Computed values

[r2SCAN+rVV10] Er-doped polar orthorhombic Hf0.5Zr0.5O2 (Pca2₁) with Er on 12.5% of cation sites and charge-compensating vacancies on 3.12% of O sites, mechanically free, single Hf14Zr14Er4O62 SQS, monodomain, long axis as 1, polarization as 3, sign of P taken from the fluorite reference (remark: not checked against measurements; functionals disagree widely): piezoelectric strain constant d33 = -1.3 pm/V, d33,f (clamped film, along c) = -1.70 pm/V
[r2SCAN+rVV10] polar Pca2₁ Hf0.5Zr0.5O2 with cation-site Gd and anion-site F fractions of 6.25% and 3.12% respectively, mechanically free, single Hf15Zr15Gd2O62F2 SQS, monodomain, long axis as 1, polarization as 3, sign of P taken from the fluorite reference (remark: not checked against measurements): piezoelectric strain constant d33 = -2.5 pm/V, piezoelectric strain constant d31 = -2.3 pm/V, piezoelectric strain constant d32 = -2.4 pm/V, piezoelectric strain constant d15 = -2.7 pm/V, piezoelectric strain constant d24 = 7.7 pm/V, d33,f (clamped film, along c) = -4.09 pm/V
[DFT (PBEsol)] polar orthorhombic (space group No. 29) Hf0.5Zr0.5O2 with Sn on 6.25% of cation sites and uncompensated V_O on 1.56% of the O sublattice, mechanically free, single Hf15Zr15Sn2O63 SQS, monodomain, long axis as 1, polarization as 3, sign of P taken from the fluorite reference (remark: not checked against measurements): piezoelectric strain constant d33 = -2.0 pm/V, piezoelectric strain constant d31 = -3.8 pm/V, piezoelectric strain constant d32 = -2.7 pm/V, piezoelectric strain constant d15 = -3.7 pm/V, piezoelectric strain constant d24 = 8.4 pm/V, d33,f (clamped film, along c) = -3.93 pm/V
[DFT-LDA] polar orthorhombic HfO2 (space group Pca2_1) with 12.5% of the cations replaced by Y and 12.5% by Nb, mechanically free, single Hf24Y4Nb4O64 SQS, monodomain, long axis as 1, polarization as 3, sign of P taken from the fluorite reference (remark: not checked against measurements): piezoelectric strain constant d33 = -3.1 pm/V, piezoelectric strain constant d31 = -2.0 pm/V, piezoelectric strain constant d32 = -1.8 pm/V, piezoelectric strain constant d15 = -2.1 pm/V, piezoelectric strain constant d24 = 9.2 pm/V, d33,f (clamped film, along c) = -4.45 pm/V